Computed values

perovskite SrTiO3 with 1 Y for Ti and 1 F for O in 4 formula units, lowest arrangement found, stress-free, space group P1; r²SCAN+rVV10 (remark: not checked against measurements); normalized projection of the VBM onto O atoms: 0.97; fractional contribution of titanium to the conduction band edge: 0.90; fractional contribution of oxygen to the conduction band edge: 0.08